A defect pair of Ga incorporated on the Zr sublattice and Cl incorporated on the O sublattice in monoclinic zirconium(IV) oxide [No. 14] (charge -1, spin 1/2, on the O site with 3 Zr at a mean 2.09 Å, about C1 symmetry, nucleus: Zr with 6 O at 2.12 to 2.29 Å and 1 Cl at 2.51 Å, with the most spin) was studied in DD-PBE0 on HSE06 geometries (remark: hardly checked against measurements for such a metal; this charge is never the stable one; the orbital term is left out, and may be large; the isotropic part lacks core polarization), where its Zr-91 spin-dipolar hyperfine constant A_dip (A∥ = A_iso + 2A_dip) equals -11.0 MHz.

Within r²SCAN on HSE06 geometries, a defect pair of Y incorporated on the Zr sublattice and F incorporated on the O sublattice in hafnium zirconate [No. 7] (polar orthorhombic phase, Hf and Zr in alternate (001) planes, charge -1, spin 1/2, on the O site with 1 Hf and 2 Zr at a mean 2.11 Å, about C1 symmetry, nucleus: Zr with 6 O at 2.11 to 2.40 Å and 1 F at 2.19 Å, with the most spin) (remark: hardly checked against measurements for such a metal; this charge is never the stable one; the orbital term is left out, and may be large; the isotropic part lacks core polarization; in a test radical the isotropic part was over 25% off the all-electron value) is found to have a Zr-91 spin-dipolar hyperfine constant A_dip (A∥ = A_iso + 2A_dip) of -10.8 MHz.